Calculated properties

With r²SCAN, we obtain for bromine in an interstitial position in cubic CoSi in P2_13 (lowest-energy site, Br coordinated by 3 Co and 3 Si, host Co pushed off lattice sites) (remark: rough, from a coarse k-mesh) a relaxation volume of 31.0 Å^3.
With HSE, we obtain for substitutional gallium on the magnesium site adjacent to substitutional scandium on the magnesium site in periclase (MgO) (charge-state-specific ground-state geometry) (remark: the pair may not be bound; not checked against measurements) a relaxation volume for q = +2, EF at the VBM of 5.4 Å^3, a relaxation volume in charge state +2 with the Fermi level at the conduction band minimum of 26.1 Å^3, a lower bound over defect orientations of the formation energy change per unit tensile biaxial strain in the (001) plane, charge +2, Fermi level at VBM of -82 meV/%, an upper bound over defect orientations of the formation energy change per unit tensile biaxial strain in the (001) plane, charge +2, Fermi level at VBM of -75 meV/%, a minimum ∂E_form/∂ε over orientations, uniaxial tension along [110] with lateral relaxation, charge state +2, Fermi level at Ev of -41 meV/% and a max. dE_f/dε over orientations (uniaxial stress ∥ [110], tensile ε > 0, q = +2, EF = E_VBM) of -36 meV/%.
With r²SCAN, we obtain for substitutional fluorine on the carbon site adjacent to a silicon-on-carbon antisite in 4H-SiC (charge-state-specific ground-state geometry) (remark: not checked against measurements) a relaxation volume for q = +1, EF at the VBM of 18.8 Å^3, a relaxation volume in charge state +1 with the Fermi level at the conduction band minimum of 19.2 Å^3, a dΔE_f/dε for (001) in-plane biaxial strain (positive in tension), q = +1, εF = 0 at the VBM of -450 meV/%, a minimum ∂E_form/∂ε over orientations, uniaxial tension along [100] with lateral relaxation, charge state +1, Fermi level at Ev of -281 meV/% and a max. dE_f/dε over orientations (uniaxial stress ∥ [100], tensile ε > 0, q = +1, EF = E_VBM) of -9 meV/%.
Calculations on substitutional indium on the tin site adjacent to substitutional niobium on the tin site in rutile SnO2 in P4_2/mnm (charge-state-specific ground-state geometry) with r²SCAN (remark: not checked against measurements) yield a relaxation volume ΔV_rel of the 0 charge state of 2.0 Å^3, a biaxial strain coefficient of the formation energy, (001) plane, tensile strain positive, charge state q = 0 of -41 meV/% and a slope of defect formation energy vs. axial tensile strain, uniaxial stress in the [100] direction, q = 0 of -8 meV/%.
With r²SCAN, we obtain for substitutional beryllium on the boron site adjacent to a vacancy on the nitrogen sublattice in cubic BN (charge-state-specific ground-state geometry) (remark: not checked against measurements) a relaxation volume ΔV_rel of the 0 charge state of 0.5 Å^3, a biaxial strain coefficient of the formation energy, (001) plane, tensile strain positive, charge state q = 0 of -19 meV/%, a rate of change of the formation energy with uniaxial-stress tensile strain along [110], q = 0, lowest value over orientations of -25 meV/% and a strain derivative of the defect formation energy for uniaxial stress along [110] (tensile strain positive), charge state 0, maximum over defect orientations of 6 meV/%.
With r²SCAN, we obtain for substitutional gallium on the silicon site adjacent to substitutional gallium on the silicon site in alpha-quartz SiO2 (charge-state-specific ground-state geometry) (remark: the pair may not be bound; not checked against measurements) a relaxation volume for q = -2, EF at the VBM of 16.2 Å^3, a relaxation volume in charge state -2 with the Fermi level at the conduction band minimum of -13.6 Å^3, a dΔE_f/dε for (001) in-plane biaxial strain (positive in tension), q = -2, εF = 0 at the VBM of -83 meV/%, a minimum ∂E_form/∂ε over orientations, uniaxial tension along [100] with lateral relaxation, charge state -2, Fermi level at Ev of -49 meV/% and a max. dE_f/dε over orientations (uniaxial stress ∥ [100], tensile ε > 0, q = -2, EF = E_VBM) of -26 meV/%.
With DD-r²SCAN, we obtain for Be on Ga's site next to a vacancy of Sb in zinc-blende GaSb in F-43m (in its lowest form at each charge) (remark: not checked against measurements) a relaxation volume for q = +2, EF at the VBM of 16.2 Å^3, a relaxation volume in charge state +2 with the Fermi level at the conduction band minimum of 62.7 Å^3, a dΔE_f/dε for (001) in-plane biaxial strain (positive in tension), q = +2, εF = 0 at the VBM of -64 meV/%, a minimum ∂E_form/∂ε over orientations, uniaxial tension along [110] with lateral relaxation, charge state +2, Fermi level at Ev of -34 meV/% and a max. dE_f/dε over orientations (uniaxial stress ∥ [110], tensile ε > 0, q = +2, EF = E_VBM) of -28 meV/%.
With r²SCAN, we obtain for substitutional nitrogen on the oxygen site adjacent to substitutional yttrium on the hafnium site in HfZrO4 in Pc (atomically ordered alloy, global-minimum geometry for each charge state q) (remark: not checked against measurements) a relaxation volume for q = +2, EF at the VBM of 12.2 Å^3, a relaxation volume in charge state +2 with the Fermi level at the conduction band minimum of 16.4 Å^3, a dΔE_f/dε for (001) in-plane biaxial strain (positive in tension), q = +2, εF = 0 at the VBM of -261 meV/% and a first derivative of the defect formation energy with respect to tensile strain, [100] uniaxial stress, q = +2, Fermi level pinned at the top of the valence band of -57 meV/%.
With r²SCAN, we obtain for substitutional yttrium on the hafnium site adjacent to copper in an interstitial position in m-HfO2 (charge-state-specific ground-state geometry) (remark: not checked against measurements) a relaxation volume ΔV_rel of the 0 charge state of 10.6 Å^3, a biaxial strain coefficient of the formation energy, (001) plane, tensile strain positive, charge state q = 0 of -267 meV/% and a slope of defect formation energy vs. axial tensile strain, uniaxial stress in the [100] direction, q = 0 of -72 meV/%.
Calculations on substitutional tin on the indium site adjacent to a vacancy on the indium sublattice in zinc-blende InP in F-43m (charge-state-specific ground-state geometry) with HSE yield a relaxation volume for q = -2, EF at the VBM of -21.1 Å^3, a relaxation volume in charge state -2 with the Fermi level at the conduction band minimum of -49.4 Å^3, a lower bound over defect orientations of the formation energy change per unit tensile biaxial strain in the (001) plane, charge -2, Fermi level at VBM of 77 meV/%, an upper bound over defect orientations of the formation energy change per unit tensile biaxial strain in the (001) plane, charge -2, Fermi level at VBM of 88 meV/%, a minimum ∂E_form/∂ε over orientations, uniaxial tension along [110] with lateral relaxation, charge state -2, Fermi level at Ev of 34 meV/% and a max. dE_f/dε over orientations (uniaxial stress ∥ [110], tensile ε > 0, q = -2, EF = E_VBM) of 44 meV/%.
Calculations on cobalt in an interstitial position in sinoite (Si2N2O) (in the most stable geometry along its diffusion pathway) with HSE (remark: a rival form or path lies close; not checked against measurements) yield a relaxation volume ΔV_rel of the 0 charge state of -3.5 Å^3.
Calculations on substitutional mercury on the germanium site in argutite (GeO2) (charge-state-specific ground-state geometry) with HSE (remark: not checked against measurements) yield a relaxation volume ΔV_rel of the 0 charge state of 11.3 Å^3.
Calculations on a substitutional selenium dopant adjacent to nickel in an interstitial position in diamond cubic Si in Fd-3m (charge-state-specific ground-state geometry) with HSE yield a relaxation volume ΔV_rel of the 0 charge state of 7.0 Å^3, a minimum dE_f/dε over defect orientations for biaxial tensile strain in the (001) plane, charge state 0 of -82 meV/%, a biaxial strain coefficient of the defect formation energy ((001) plane, tensile positive), highest value over all orientations, charge state 0 of 3 meV/%, a rate of change of the formation energy with uniaxial-stress tensile strain along [110], q = 0, lowest value over orientations of -45 meV/% and a strain derivative of the defect formation energy for uniaxial stress along [110] (tensile strain positive), charge state 0, maximum over defect orientations of 5 meV/%.
Calculations on F bound to the Ti vacancy in cubic RuTi in Pm-3m (F coordination: 1 Ru + 4 Ti, one Ru relocated (Ru site → Ti site)) with r²SCAN (remark: rough, from a coarse k-mesh) yield a relaxation volume of -1.7 Å^3.
Calculations on F trapped at a vacancy of C in ZrC in Fm-3m (F next to 6 Zr) with r²SCAN (remark: rough, from a coarse k-mesh) yield a relaxation volume of 2.1 Å^3.
Calculations on substitutional phosphorus on the tellurium site adjacent to hydrogen in an interstitial position in sphalerite ZnTe (charge-state-specific ground-state geometry) with r²SCAN (remark: not checked against measurements) yield a relaxation volume ΔV_rel of the 0 charge state of -4.8 Å^3, a biaxial strain coefficient of the formation energy, (001) plane, tensile strain positive, charge state q = 0 of 14 meV/%, a rate of change of the formation energy with uniaxial-stress tensile strain along [110], q = 0, lowest value over orientations of -2 meV/% and a strain derivative of the defect formation energy for uniaxial stress along [110] (tensile strain positive), charge state 0, maximum over defect orientations of 15 meV/%.
Calculations on substitutional boron on the gallium site adjacent to a gallium interstitial in alpha-GaN (charge-state-specific ground-state geometry) with HSE (remark: not checked against measurements) yield a relaxation volume ΔV_rel of the 0 charge state of 15.7 Å^3, a biaxial strain coefficient of the formation energy, (001) plane, tensile strain positive, charge state q = 0 of -284 meV/%, a rate of change of the formation energy with uniaxial-stress tensile strain along [100], q = 0, lowest value over orientations of -115 meV/% and a strain derivative of the defect formation energy for uniaxial stress along [100] (tensile strain positive), charge state 0, maximum over defect orientations of -59 meV/%.
Calculations on substitutional magnesium on the aluminum site adjacent to substitutional silicon on the aluminum site in alpha-Al2O3 in R-3c (charge-state-specific ground-state geometry) with DD-r²SCAN (remark: not checked against measurements) yield a relaxation volume for q = +1, EF at the VBM of 2.7 Å^3 and a relaxation volume in charge state +1 with the Fermi level at the conduction band minimum of 10.7 Å^3.
Calculations on Ti migration by the vacancy mechanism in TiSi in Pnma (self-diffusion, axes b < c < a) with r²SCAN yield a ground-state relaxation volume of -2.0 Å^3 and a relaxation volume ΔV_rel at the transition state of 6.6 Å^3.
Calculations on hydrogen in an interstitial position adjacent to a vacancy on the vanadium sublattice in hexagonal VSi2 in P6_222 with r²SCAN yield a defect relaxation volume (243-site supercell) of 0.1 Å^3, a shortest defect–V distance of 1.72 Å, a separation between the H defect and the vacancy center of 1.55 Å and a Bader charge on the H point-defect atom of -0.56 e.
With HSE, we obtain for Mg on C's site next to N on C's site in C in Fd-3m (in its lowest form at each charge) a relaxation volume for q = +1, EF at the VBM of 9.8 Å^3, a relaxation volume in charge state +1 with the Fermi level at the conduction band minimum of 10.6 Å^3, a dΔE_f/dε for (001) in-plane biaxial strain (positive in tension), q = +1, εF = 0 at the VBM of -506 meV/%, a minimum ∂E_form/∂ε over orientations, uniaxial tension along [110] with lateral relaxation, charge state +1, Fermi level at Ev of -282 meV/% and a max. dE_f/dε over orientations (uniaxial stress ∥ [110], tensile ε > 0, q = +1, EF = E_VBM) of -219 meV/%.
With DD-r²SCAN, we obtain for Be on Ga's site in zinc-blende GaAs in F-43m (in its lowest form at each charge) a relaxation volume for q = -1, EF at the VBM of -12.4 Å^3, a relaxation volume in charge state -1 with the Fermi level at the conduction band minimum of -30.6 Å^3, a dΔE_f/dε for (001) in-plane biaxial strain (positive in tension), q = -1, εF = 0 at the VBM of 66 meV/% and a first derivative of the defect formation energy with respect to tensile strain, [110] uniaxial stress, q = -1, Fermi level pinned at the top of the valence band of 33 meV/%.
With r²SCAN, we obtain for carbon in an interstitial position adjacent to a vacancy on the zirconium sublattice in orthorhombic ZrAl in Cmcm (in a hole beside the vacant site) a defect relaxation volume (192-site supercell) of -2.0 Å^3, a shortest defect–Al distance of 2.05 Å and a separation between the C defect and the vacancy center of 3.78 Å.
Calculations on substitutional zinc on the gallium site adjacent to a vacancy on the oxygen sublattice in β-Ga2O3 in C2/m (charge-state-specific ground-state geometry) with DD-r²SCAN (remark: not checked against measurements) yield a relaxation volume for q = -1, EF at the VBM of -0.2 Å^3, a relaxation volume in charge state -1 with the Fermi level at the conduction band minimum of -7.4 Å^3, a dΔE_f/dε for (001) in-plane biaxial strain (positive in tension), q = -1, εF = 0 at the VBM of 44 meV/% and a first derivative of the defect formation energy with respect to tensile strain, [100] uniaxial stress, q = -1, Fermi level pinned at the top of the valence band of -40 meV/%.
Calculations on substitutional gallium on the indium site adjacent to fluorine in an interstitial position in bixbyite In2O3 in Ia-3 (charge-state-specific ground-state geometry) with r²SCAN (remark: not checked against measurements) yield a relaxation volume ΔV_rel of the 0 charge state of -0.9 Å^3.
With GGA-PBEsol, we obtain for germanium in an interstitial position in bixbyite Sc2O3 (in the most stable geometry along its diffusion pathway) (remark: not checked against measurements) a relaxation volume for q = +4, EF at the VBM of 12.9 Å^3 and a relaxation volume in charge state +4 with the Fermi level at the conduction band minimum of 16.8 Å^3.
Calculations on interstitial C next to a vacancy of Al in Al3Y in P63/mmc with r²SCAN (remark: probably only metastable against splitting into two defects; another form has nearly the same energy) yield a defect relaxation volume (288-site supercell) of -5.8 Å^3, a shortest defect–Al distance of 1.99 Å, a separation between the C defect and the vacancy center of 1.43 Å and a Bader charge on the C point-defect atom of -3.26 e.
With r²SCAN, we obtain for sulfur in an interstitial position in orthorhombic MoN in Pnma (another low-energy configuration, substitutional S on the N sublattice with the ejected N left off-lattice, S with 6 Mo and 7 N neighbors and 0.08 Å from the closest N site of the perfect crystal) (remark: rough, from a coarse k-mesh) a relaxation volume of 20.1 Å^3.
With r²SCAN, we obtain for O bound to the B vacancy in hexagonal NbB2 in P6/mmm (O in 1-fold B coordination) (remark: the real crystal is probably full of vacancies, unlike this ideal one; rough, from a coarse k-mesh) a relaxation volume of 6.0 Å^3.
With r²SCAN, we obtain for substitutional fluorine on the oxygen site adjacent to substitutional silicon on the yttrium site in cubic Y2O3 in Ia-3 (charge-state-specific ground-state geometry) (remark: not checked against measurements) a relaxation volume for q = -1, EF at the VBM of 5.8 Å^3 and a relaxation volume in charge state -1 with the Fermi level at the conduction band minimum of 1.4 Å^3.
Calculations on an added Hf atom in orthorhombic HfAl in Cmcm (occupying an Al site after displacing its Al atom) with r²SCAN (remark: may depend on the cell's size) yield a defect relaxation volume (192-site supercell) of 29.2 Å^3 and a shortest defect–Al distance of 2.76 Å.
With HSE, we obtain for substitutional phosphorus on the silicon site adjacent to substitutional phosphorus on the silicon site in zircon-type ZrSiO4 (charge-state-specific ground-state geometry) (remark: the pair may not be bound; not checked against measurements) a relaxation volume for q = +2, EF at the VBM of -2.7 Å^3, a relaxation volume in charge state +2 with the Fermi level at the conduction band minimum of 6.1 Å^3, a dΔE_f/dε for (001) in-plane biaxial strain (positive in tension), q = +2, εF = 0 at the VBM of -19 meV/%, a minimum ∂E_form/∂ε over orientations, uniaxial tension along [100] with lateral relaxation, charge state +2, Fermi level at Ev of -10 meV/% and a max. dE_f/dε over orientations (uniaxial stress ∥ [100], tensile ε > 0, q = +2, EF = E_VBM) of -8 meV/%.